DFT results

Ba₂Sr₃InAl₅ in P6̄m2, No. 187; r2SCAN; (ρλ)_max (worst transport axis) 33.9 ×10⁻¹⁶ Ω m²
SrZr(PO₄)₂ in C2/m, No. 12; HSE06; calculated smallest direct band-gap energy Eg,dir 5.91 eV; bandgap calculated with spin–orbit coupling (SOC) 5.91 eV